Simulation summary

Zr6Rh7Ga16 (Fm-3m)
functional: r²SCAN
interband contribution to ε2 at 0.5 eV: 55
interband contribution to ε2 at 0.75 eV: 32
interband contribution to ε2 at 1 eV: 31
interband contribution to ε2 at 1.25 eV: 25
interband contribution to ε2 at 1.5 eV: 21
interband contribution to ε2 at 2 eV: 24

SnBi3Sb4 (#38)
functional: r2SCAN+rVV10
interband contribution to ε2 at 0.5 eV: 83
interband contribution to ε2 at 0.75 eV: 33
interband contribution to ε2 at 1 eV: 49
interband contribution to ε2 at 1.25 eV: 56
interband contribution to ε2 at 1.5 eV: 54
interband contribution to ε2 at 2 eV: 40

EuO (Fm-3m)
functional: r²SCAN
interband contribution to ε2 at 0.5 eV: 14
interband contribution to ε2 at 0.75 eV: 8.6
interband contribution to ε2 at 1 eV: 7.6
interband contribution to ε2 at 1.25 eV: 16
interband contribution to ε2 at 1.5 eV: 9.0
interband contribution to ε2 at 2 eV: 5.2

La8Ga2Si (#12)
functional: r²SCAN
interband contribution to ε2 at 0.5 eV: 87
interband contribution to ε2 at 0.75 eV: 59
interband contribution to ε2 at 1 eV: 46
interband contribution to ε2 at 1.25 eV: 38
interband contribution to ε2 at 1.5 eV: 32
interband contribution to ε2 at 2 eV: 25

VRu6Ga5 (#71)
functional: r²SCAN
interband contribution to ε2 at 3 eV: 20
interband contribution to ε2 at 5 eV: 8.0

Y5RuAu4 (#123)
functional: r²SCAN
interband contribution to ε2 at 0.5 eV: 81
interband contribution to ε2 at 0.75 eV: 42
interband contribution to ε2 at 1 eV: 23
interband contribution to ε2 at 1.25 eV: 14
interband contribution to ε2 at 1.5 eV: 11
interband contribution to ε2 at 2 eV: 9.7

Hf2Co3Ga (#194)
functional: r²SCAN
interband contribution to ε2 at 0.5 eV: 90
interband contribution to ε2 at 0.75 eV: 64
interband contribution to ε2 at 1 eV: 44
interband contribution to ε2 at 1.25 eV: 37
interband contribution to ε2 at 1.5 eV: 37
interband contribution to ε2 at 2 eV: 23

Zr6Ni20P13 (P-6)
functional: r²SCAN
interband contribution to ε2 at 3 eV: 13
interband contribution to ε2 at 5 eV: 8.3

RbNi4As3 (#123)
functional: r²SCAN
interband contribution to ε2 at 3 eV: 6.9
interband contribution to ε2 at 5 eV: 6.3

PtRh2S4 (#227)
functional: r²SCAN
interband contribution to ε2 at 3 eV: 14
interband contribution to ε2 at 5 eV: 7.9

HoPtSn (#189)
functional: r²SCAN
interband contribution to ε2 at 3 eV: 18
interband contribution to ε2 at 5 eV: 8.3

Li4Au5 (#139)
functional: r²SCAN
interband contribution to ε2 at 3 eV: 6.2
interband contribution to ε2 at 5 eV: 5.0

YZnSn (#194)
functional: r²SCAN
interband contribution to ε2 at 3 eV: 15
interband contribution to ε2 at 5 eV: 8.2

HfNiAl4 (#63)
functional: r²SCAN
interband contribution to ε2 at 0.5 eV: 56
interband contribution to ε2 at 0.75 eV: 50
interband contribution to ε2 at 1 eV: 44
interband contribution to ε2 at 1.25 eV: 40
interband contribution to ε2 at 1.5 eV: 34
interband contribution to ε2 at 2 eV: 31

Zr4PSe5 (#12)
functional: r²SCAN
interband contribution to ε2 at 3 eV: 7.4
interband contribution to ε2 at 5 eV: 8.5

Ti8N5 (#115)
functional: r²SCAN
interband contribution to ε2 at 0.5 eV: 65
interband contribution to ε2 at 0.75 eV: 51
interband contribution to ε2 at 1 eV: 41
interband contribution to ε2 at 1.25 eV: 33
interband contribution to ε2 at 1.5 eV: 29
interband contribution to ε2 at 2 eV: 17